Crystal; Space group; Case; Theory; Average DOS within approximately ±0.2 eV of the Fermi level [states/eV per atom]
Ti3VAl2N2(11-20); P3m1, trigonal; d_slab = 5.9 Å; DFT (LDA); 0.733
TiNb4Ge3; I4/mcm; (101) surface, 6.7 Å film; DFT-r2SCAN; 0.698